Computed values

a Ga vacancy with added 2 H near the interface of Al2O3 on As-terminated In0.5Ga0.5As(001) (at a depth of 5.4 Å in In0.5Ga0.5As, measured from interface 1 between its upper As-terminated (001) face and Al2O3) was studied in HISS (remark: one site in one model; the same calculation in HSE06 missed its lab check), where its E(+1/-1) − EV, with EV of In0.5Ga0.5As equals 0.14 eV.
an In vacancy near the interface of pseudomorphic In0.5Ga0.5As on InP(001) (8.1 Å into the In0.5Ga0.5As from interface 1, at a site bonded to 4 As) was studied in TASK (remark: one site in one model; the same calculation in HSE06 missed its lab check), where its E(-2/-3) − EV, with EV of In0.5Ga0.5As equals 0.57 eV.
Within DFT-HSE06, V_As near the interface of coherently strained In0.5Al0.5As on In0.5Ga0.5As(001) (0.7 Å into the In0.5Ga0.5As from interface 1, at a site bonded to 1 Al + 1 Ga + 2 In) (remark: one site in one model; one charge is only metastable; this method missed its lab check) is found to have an E(+1/0) − EV, with EV of In0.5Ga0.5As of 0.78 eV, an EC − Et (+1/0, In0.5Ga0.5As) of -0.26 eV, an E(+1/0) − EV, with EV of In0.5Al0.5As of 1 eV, an EC − Et (+1/0, In0.5Al0.5As) of 0.34 eV, an E(+1/-1) − EV, with EV of In0.5Ga0.5As of 0.74 eV and an EC − Et (+1/-1, In0.5Ga0.5As) of -0.23 eV.